Computed values

compound & system & functional & shortest Ce–F bond distance [angstrom] & maximum bond length r$_{max}$(Ce–F) [angstrom] & d(Ce–OH) [angstrom] & shortest bond distance between cerium and an aqua ligand [angstrom] & longest Ce–O(aqua) distance [angstrom] \\
\hline
CeF4(OH)(H2O)2⁻ (aq) & pentagonal bipyramidal, singlet & B3LYP-D4/C-PCM with no outer waters & 2.166 & 2.192 & 2.184 & 2.624 & 2.638 \\